{"formula": "BaZrSe3", "sg": "Pnma", "xc": "r²SCANh", "formation energy [eV atom⁻¹]": -1.98}
{"formula": "CaCrO3", "sg": "Pnma, orthorhombic", "xc": "r²SCAN+U", "formation energy [eV atom⁻¹]": -2.64}
{"formula": "CaMn2GeN4", "sg": "Cmmm, orthorhombic", "xc": "r2SCAN", "formation energy [eV atom⁻¹]": -0.52}
{"formula": "SrGaS3", "sg": "C2, monoclinic", "xc": "r2SCAN", "formation energy [eV atom⁻¹]": -1.42}
{"formula": "ordered NiSb0.5P0.5", "sg": "P21/c, monoclinic", "xc": "r²SCAN+rVV10", "formation energy [eV atom⁻¹]": -0.35}
{"formula": "SrLuMgZr2N5", "sg": "R3m, rhombohedral", "xc": "r2SCAN", "formation energy [eV atom⁻¹]": -1.65}
{"formula": "calcium scandate", "sg": "P-6, hexagonal", "xc": "r2SCAN", "formation energy [eV atom⁻¹]": -3.64}
{"formula": "Gd2Ni2O5", "sg": "Pnnm, orthorhombic", "xc": "r²SCAN+U", "formation energy [eV atom⁻¹]": -2.53}
{"formula": "Mg2ZrAu", "sg": "C2/m, monoclinic", "xc": "r2SCAN", "formation energy [eV atom⁻¹]": -0.35}
{"formula": "Mg2VO3", "sg": "Cm, monoclinic", "xc": "r²SCAN+U", "formation energy [eV atom⁻¹]": -2.74}
{"formula": "Mn2CuAl", "sg": "P4/mmm, tetragonal", "xc": "r2SCAN", "formation energy [eV atom⁻¹]": -0.14}
{"formula": "Co2Te3", "sg": "P-31c, trigonal", "xc": "r²SCAN+rVV10", "formation energy [eV atom⁻¹]": -0.14}
{"formula": "Zn2CoF6", "sg": "C2, monoclinic", "xc": "r²SCAN+U", "formation energy [eV atom⁻¹]": -2.47}
{"formula": "NaAgO2", "sg": "P21/c", "xc": "r2SCAN", "formation energy [eV atom⁻¹]": -0.76}
{"formula": "Li2Co2Rh2Ga5", "sg": "Pmmn", "xc": "r2SCAN", "formation energy [eV atom⁻¹]": -0.45}
{"formula": "RuSnSi2As5", "sg": "P4mm, tetragonal", "xc": "r²SCAN+rVV10", "formation energy [eV atom⁻¹]": 0.08}
{"formula": "CoAl2", "sg": "P-1, triclinic", "case": "no spin", "xc": "r2SCAN", "formation energy [eV atom⁻¹]": -0.34}
{"formula": "tungsten diselenide", "sg": "Pnma, orthorhombic", "xc": "r2SCAN", "formation energy [eV atom⁻¹]": -0.52, "lab value": "WSe2 (P63/mmc): formation enthalpy = -185.5 kJ/mol, or -0.6409 eV/atom (powder, 298.15 K, fluorine combustion calorimetry)"}
{"formula": "Sr5O3", "sg": "Cmcm, orthorhombic", "xc": "r2SCAN", "formation energy [eV atom⁻¹]": -2.20}
{"formula": "Ge2Se5", "sg": "I4/mcm, tetragonal", "xc": "r²SCAN+rVV10", "formation energy [eV atom⁻¹]": -0.06}
{"formula": "Nb3Fe3C", "sg": "Fd-3m, cubic", "xc": "r2SCAN", "formation energy [eV atom⁻¹]": -0.26}
{"formula": "SbTeBr", "sg": "Pnma, orthorhombic", "xc": "r²SCAN+rVV10", "formation energy [eV atom⁻¹]": -0.38}
{"formula": "Sr2LaCoO5", "sg": "P21/m, monoclinic", "xc": "r²SCAN+U", "formation energy [eV atom⁻¹]": -2.67}
{"formula": "Ga3N2", "sg": "P-4m2, tetragonal", "xc": "r2SCAN", "formation energy [eV atom⁻¹]": -0.49}
{"formula": "InHfSbS5", "sg": "P21/m, monoclinic", "xc": "r2SCAN", "formation energy [eV atom⁻¹]": -1.00}
{"formula": "SrGePN3", "sg": "P212121, orthorhombic", "xc": "r2SCAN", "formation energy [eV atom⁻¹]": -0.73}
{"formula": "HfSn2O6", "sg": "P42/mnm", "xc": "r²SCAN+rVV10", "formation energy [eV atom⁻¹]": -2.55}
{"formula": "MgBeS2", "sg": "Pna21", "xc": "r²SCANh", "formation energy [eV atom⁻¹]": -1.42}
{"formula": "NaV(SO4)F2", "sg": "P21/c, monoclinic", "xc": "r²SCAN+U", "formation energy [eV atom⁻¹]": -2.33}
{"formula": "CaAgCuCl4", "sg": "P21/c, monoclinic", "xc": "r2SCAN", "formation energy [eV atom⁻¹]": -1.49}
{"formula": "AgTiNbO5", "sg": "C2/m, monoclinic", "xc": "r2SCAN", "formation energy [eV atom⁻¹]": -2.52}
{"formula": "α-titanium", "xc": "r2SCAN", "formation energy [eV atom⁻¹]": 0.02}